First-principles data

Calculations on the reaction O-TiCl3* + H2O → O-TiCl2(OH)* + HCl (co-reactant's ligand exchange; following O-H* + TiCl4 → O-TiCl3* + HCl; the grafted Ti is bonded to one O and one OH of the surface) on amorphous InGaZnO4 with 6.9 OH per nm² (1.16 nm² cell) with r2SCAN+rVV10 (remark: one patch of a glass that a learned potential made) yield a d_Ti-O (new bond, final state) of 2.00 angstrom. Calculations on Cl_i defect in amorphous In-Ga-Zn oxide, cation ratio In:Ga:Zn = 1:3:6 (at a site where it rests at charge -1 as a chloride ion, with Cl bonded to Zn at 2.43 Å, Ga at 2.51 Å, Zn at 2.79 Å, Fermi level at the conduction band minimum, against ½Cl2) with HSE06 (relaxed in HSE06) (remark: a learned potential made the glass; not checked against measurements; one site in one model) yield an energy required to form the defect in charge state -1 of -0.95 eV. With DFT-r2SCAN, we obtain for Si on Ir's site at the antiphase boundary on (110) in IrAl in Pm-3m (with a shift of 1/2[1-11], after sliding sideways from the ideal structure) a Q<sub>Bader</sub>(Si), site nearest the fault plane of -0.64 e, a nearest-neighbour distance of Si at the site closest to the fault plane of 2.455 angstrom, a Q<sub>Bader</sub>(Si), far from the fault of -0.84 e, a nearest-neighbor distance of Si far from the fault of 2.62 angstrom and a relaxation volume at a bulk-like site far from the fault plane of 2.2 Å^3. With DFT-r2SCAN, we obtain for Ga<sub>3</sub>Ni<sub>2</sub> in P-3m1, trigonal a unit-cell parameter a of 4.020 angstrom and a c-axis length of 4.852 angstrom. Experimentally, it has a = 4.054, c = 4.882 Å (β', trigonal or hexagonal). With DFT-HSE06, we obtain for polar orthorhombic (Pca21) HfO2 with In on 3.12% of the cation sites and Ta on 3.12% of the cation sites (stress-free, one quasi-random Hf30InTaO64 cell) a tr(ε^S)/3 (static, relative) of 21.1, a static dielectric constant along the long a axis at fixed strain of 18.6, a static dielectric constant along b at fixed strain of 22.9 and an ε<sub>33</sub>^S (static, polar axis c) of 21.7. Calculations on Mn on Si's site in 4H-SiC in P63mc (4H polytype, quasi-cubic (k) Si site, charge +1, 2 unpaired electrons, no free-carrier scattering, 1e20 defects/cm³) with HSE06 (partly with r2SCAN force constants) + T-matrix and Boltzmann transport (remark: the same calculation in r2SCAN missed its lab check on dopants that give free carriers; the defect's scattering is probably a little low; leaves out scattering by the defect's spin or reorientation; from a small supercell, whose images affect the defect strongly) yield a mean phonon-defect scattering rate at 2 THz (force-constant perturbation only) of 0.10 ns⁻¹, a mean phonon-defect scattering rate at 3 THz (force-constant perturbation only) of 0.53 ns⁻¹, a mean phonon-defect scattering rate at 4 THz (force-constant perturbation only) of 1.7 ns⁻¹, a mean phonon-defect scattering rate at 6 THz (force-constant perturbation only) of 11 ns⁻¹, a mean phonon-defect scattering rate at 8 THz (force-constant perturbation only) of 77 ns⁻¹ and a mean phonon-defect scattering rate at 12 THz (force-constant perturbation only) of 50 ns⁻¹. Calculations on the reaction Mo((CH3)3CNH)(NH2)* → Mo((CH3)3CNH)(NH)* + H* on Mo/N-terminated β-Mo2N(001) with RPBE//rev-vdW-DF2 (remark: this method puts whole depositions too far uphill; the program warned about an electronic state) yield a ΔE<sub>rxn</sub> (species adsorbed separately) of 0.05 eV. Calculations on CH2CHCH adsorbed on Rh(111) with rev-vdW-DF2 (remark: this method missed its lab check) yield a reaction energy of formation from gaseous CH<sub>4</sub> and gaseous H<sub>2</sub> of 2.27 eV. With DFT-HSE06, we obtain for a Ta<sub>Si</sub> center in silicon-I (total magnetization (μB): 1 for q = 0, 2 for q = -1) (remark: such values missed their lab check) a reorganization energy in charge state 0, from the optimized geometry of charge state -1 of 0.03 eV, a Huang-Rhys parameter for charge state 0, from the relaxed geometry of charge state -1 of 1.2, a ħΩ (charge 0, 0/-1 configuration coordinate) of 26 meV, a reorganization energy in charge state -1, from the optimized geometry of charge state 0 of 0.03 eV, a Huang-Rhys parameter for charge state -1, from the relaxed geometry of charge state 0 of 1.2 and a ħΩ (charge -1, 0/-1 configuration coordinate) of 26 meV. Calculations on a N<sub>i</sub> center in cubic indium(III) oxide (q = +1, S = 1, approximate C1 symmetry) with DD-PBE0 on HSE06 geometries (remark: such values missed their lab check; not corrected for spin contamination) yield a ZFS parameter D (spin-spin only) of 33636 MHz and a magnitude of the transverse zero-field splitting from dipolar spin-spin coupling alone of 327 MHz. With r2SCAN+rVV10, we obtain for the reaction PH3(g) → PH2* + H* (dissociative adsorption; PH2 goes to the Ga atom and H to the As atom) at two bonded surface atoms (bare Ga and bare As) on clean GaAs(110) (1.35 nm² cell) a d_P-Ga (new bond, final state) of 2.33 angstrom and a d_H-As (new bond, final state) of 1.51 angstrom. With PBEsol + Boltzmann transport with a constant mean free path, we obtain for HfReSi in P-62m (r2SCAN structure) (remark: not checked against measurements) an orbital magnetoresistance with the field perpendicular to the current (three-axis average, field × mean free path = 100 T nm) of 1.3 %, an orbital magnetoresistance with the field perpendicular to the current (three-axis average, field × mean free path = 1000 T nm) of 35 %, a relative resistivity change from orbital motion in a longitudinal magnetic field, averaged over three axes at Bℓ = 100 T nm of 0.73 % and a relative resistivity change from orbital motion in a longitudinal magnetic field, averaged over three axes at Bℓ = 1000 T nm of 12 %. With scalar-relativistic CCSD(T), we obtain for a two-atom system of uncharged Mo and Sn in free space (pair energy minus the sum of the isolated-atom energies, lowest state found) (remark: not checked against measurements; less sure, as one determinant describes the pair poorly) an energy relative to the separated atoms at R = 1.5 Å of 31.84 eV. Calculations on the gas-phase reaction HfCl4 + C6H5OH → Hf(OC6H5)Cl3 + HCl (second reactant: a molecular model of a phenolic hydroxyl; surface modeled: an oxidised carbon mask, or a resist) with ωB97X-D3(BJ) yield a molar activation entropy from infinitely separated reactants along the singlet reaction path at 1 bar and 298 K of -155.3 J/(mol K) and a zero-point energy of the singlet transition state relative to the separated reactants of -12.0 kJ mol⁻¹. Calculations on the decomposition of surface-bound MoOCl<sub>4</sub> to surface-bound MoCl<sub>4</sub> and O on Mo(110) with 5.3 coadsorbed Cl atoms per nm² (slab cell with a surface area of 1.12 nm²) with harmonic transition-state theory on rev-vdW-DF2 (remark: this method missed its lab check on clean surfaces' barriers; the saddle has no imaginary mode on a rigid slab; the layer rearranges into a higher form than its reference, and a lower one may exist; the barrier may be too low, as DFT didn't follow the whole path) yield a log₁₀ of the reaction probability per gas-surface collision at 300 °C, without blocking by the layer of 0.0. With HSE06 at r2SCAN's lattice, we obtain for H<sub>i</sub>–Cl<sub>O</sub> in monoclinic zirconium dioxide in P2<sub>1</sub>/c, monoclinic (charge 0, at a 3-fold site of O, C1 symmetry, local vibrational mode: the highest of 3) a vibrational wavenumber in the harmonic approximation using a cell with 72 sites and a single k point of 1510 1/cm. Calculations on H2 adsorbed on a full inhibitor layer of acetic acid (bound by AcOH + OH* → C2H3O2* + H2O; 4.1 per nm²) on amorphous TiO<sub>2</sub> with 4.1 OH/nm² (in-plane cell area 1.46 nm²) with transition-state theory on HSE06-D3(BJ)//r2SCAN+rVV10 (remark: r2SCAN+rVV10 missed its lab check on layers' densities and losses; one patch of a glass that a learned potential made) yield a log10 k<sub>des</sub> (k<sub>des</sub> in s⁻¹) for desorption of the intact molecule at 150 °C of 12.9, a log10 k<sub>des</sub> (k<sub>des</sub> in s⁻¹) for desorption of the intact molecule at 250 °C of 12.9, a log10 k<sub>des</sub> (k<sub>des</sub> in s⁻¹) for desorption of the intact molecule at 350 °C of 12.9 and a log10 k<sub>des</sub> (k<sub>des</sub> in s⁻¹) for desorption of the intact molecule at 450 °C of 12.9. Calculations on the gas-phase reaction [NbBr5]2 → 2 NbBr5 with a collision-limit estimate on ωB97M-V//PBE0-D3(BJ) (remark: not checked against measurements; at the collision or kT/h limit) yield a log₁₀ of the upper-bound high-pressure-limit rate coefficient in s⁻¹ at 200 °C of 13.0. Calculations on a wurtzite Ga<sub>0.67</sub>Sc<sub>0.33</sub>N(0001) capacitor with short-circuited Al(111) electrodes (8 cation planes thick, ordered alloy with zigzag chains of the rarer cation, fcc Al strained to fit the film, single domain) with r2SCAN+rVV10 (remark: not checked against measurements) yield an electrode ε<sub>2</sub> (lower principal value, matched to film, tensile +) of 1.6 % and a max. principal electrode strain for lattice matching to the film (tensile > 0) of 1.6 %. Calculations on wurtzite GaN with 25% Sc on the cation sublattice, the Sc atoms occupying only every other basal plane (σ = 0, Ga<sub>36</sub>Sc<sub>12</sub>N<sub>48</sub> supercell) with DFT-r2SCAN yield an a lattice parameter of 3.270 angstrom and a unit-cell parameter c of 5.231 angstrom. With B2GP-PLYP-D3(BJ)//ωB97X-D3(BJ), we obtain for the gas-phase dissociation MoCp(allyl)(CO) → MoCp(CO) + allyl (remark: not checked against measurements; a ground state's spin is unsure; spin-contaminated) a bond dissociation energy D_0 of 3.62 eV. Calculations on an O atom (bonded to 3 In and 1 Zn at 2.08 to 2.37 Å) in amorphous phase of In-Ga-Zn-O with 4:2:3 cation stoichiometry (defect-free quenched configuration #2) with DFT-r2SCAN (remark: such values missed their lab check; a learned potential made the glass) yield a ¹⁷O quadrupolar coupling constant C_Q of 3.42 MHz and an EFG asymmetry parameter η of 0.85. With ωB97M-V/SMD//B3LYP-D4 with no outer waters, we obtain for the aqueous conversion of [In(C6H5O7)(H2O)3] (octahedral, singlet, ligand bound by 1 alcohol O and 2 carboxyl O, protonated at carboxyl O) to [In(C6H6O7)(OH)(H2O)2] (octahedral, singlet, ligand bound by 1 alcohol OH and 2 carboxyl O, protonated at carboxyl O and coordinated alcohol O) (balanced by liquid water; ligand, in any protonation state: citrate) (remark: not checked against measurements) a ΔG° at 25 °C of 15.8 kJ mol⁻¹. Calculations on scission of surface-bound CNH<sub>2</sub> into surface-bound NH<sub>2</sub> and a carbon adatom on the Si termination of CoSi<sub>2</sub>(111) with harmonic transition-state theory on RPBE//rev-vdW-DF2 yield a lg(k<sub>fwd</sub>/s⁻¹) at 200 °C of -4.3, a lg(k<sub>fwd</sub>/s⁻¹) at 300 °C of -1.3 and a lg(k<sub>fwd</sub>/s⁻¹) at 400 °C of 0.9. With scalar-relativistic ωB97M-V, we obtain for an isolated pair of neutral Ca and Re atoms (lowest electronic state found, relative to the separate atoms) (remark: not checked against measurements; lacks spin-orbit coupling, which matters here) an energy relative to the separated atoms at R = 1.6 Å of 9.367 eV, an energy relative to the separated atoms at R = 1.8 Å of 3.915 eV, an energy relative to the separated atoms at R = 2 Å of 1.830 eV, an energy relative to the separated atoms at R = 2.2 Å of 1.040 eV and an energy relative to the separated atoms at R = 2.4 Å of 0.805 eV. Calculations on interstitial C in wurtzite AlN in P63mc (net spin 1 μB at charge -1 and 0 μB at charge -2, in a metastable form at charge -1) with DD-r2SCAN (remark: such values missed their lab check) yield a FWHM at 0 K of the luminescence from hole capture by a centre of charge -2 of 0.62 eV. With RPBE, we obtain for interstitial N at the Si-terminated CoSi<sub>2</sub>(111)/Ta-terminated WC-type TaN(0001) coincidence interface (one solute atom per 0.86 nm², with TaN strained -2.2% and -2.2% to fit a 7:12 surface-cell match at 10.9° rotation) (remark: the same calculation in r2SCAN missed its lab check; an idealized interface, with no sites tried inside the TaN; the conductor would break within itself first) a Rice-Wang change in cleavage work per impurity atom (negative when embrittling), impurity left on the TaN side of the cleaved interface of -1.81 eV. With r2SCAN+rVV10, we obtain for the etch step *ReF3 + *F → ReF4(g) (the Re is an adatom, and takes F from the terrace) on Re(0001) with 1.0 F per nm² on its terrace (1.05 nm² cell) (remark: the open-shell product is less sure) a zero-point energy correction to the reaction energy, products separated of -0.01 eV. With ωB97M-V//r2SCAN+rVV10, we obtain for an inhibitor layer of (dimethylamino)dimethyl(octyl)silane (bound by SiMe2(nOct)(NMe2) + H* → SiC10H23* + C2H7N) on methyl-terminated amorphous SiO<sub>2</sub> with residual OH (2.8 Si-CH<sub>3</sub> and 1.4 OH per nm²), a model of SiOCH (in-plane cell area 1.45 nm²) (remark: r2SCAN+rVV10 missed its lab check on layers' densities and losses; one more molecule would fit; one patch of a glass that a learned potential made; the slab may have a lower form) a full-layer coverage, until sites run out or further molecules gain over 0.6 eV less than the first of 0.7 molecules per nm². With LAK on r2SCAN geometries, we obtain for an In atom (bonded to 6 O; to 5 O without the defect; 2.85 Å from the defect) at interstitial H (charge -1; as a hydroxyl; nearest metals Zn at 2.5 Å, Zn at 2.6 Å, Zn at 2.6 Å, In at 2.9 Å and In at 2.9 Å) in amorphous phase of In-Ga-Zn-O with 5:1:3 cation stoichiometry (remark: such values missed their lab check, which had only other elements; a learned potential made the glass; metals trap two of the electrons, and in HSE06 such forms are almost never as stable as charge +1; includes a lasting rearrangement of the glass) a nuclear quadrupole interaction constant C_Q(¹¹⁵In) of -242 MHz. With DFT-PBEsol, we obtain for vacancy-compensated In-doped Pca2₁ HfO<sub>2</sub>, In on 18.8% of cation sites and vacancies on 4.69% of O sites (fully relaxed, one Hf<sub>26</sub>In<sub>6</sub>O<sub>61</sub> special quasirandom structure (SQS), single-domain, x_1 along the long axis and x_3 along P, with P referenced to fluorite) (remark: not checked against measurements) a d31 piezoelectric coefficient of -0.6 pm/V, a d32 piezoelectric coefficient of -1.0 pm/V, a d15 piezoelectric coefficient of 2.1 pm/V and a d24 piezoelectric coefficient of 13.8 pm/V. Calculations on a surface O atom (bonded to H and 2 Al, and to S of the adsorbate; donating 2 H bonds to O; level with the adsorbate-free surface's top heavy atom) beside adsorbed atomic S on hydroxylated α-Al<sub>2</sub>O<sub>3</sub>(0001) termination with 15.3 μ-OH/nm² (coverage 0.73 × 10¹⁴ cm⁻²) with HSE06 ΔSCF on r2SCAN+rVV10 geometries (remark: its lab check passed, but had no case like this) yield an O 1s BE (vs. E<sub>vac</sub> of the adsorbate-free surface, one-point calibration to experiment) of 537.27 eV and a binding energy offset of the oxygen 1s photoemission peak from the substrate's own peak of 3.11 eV.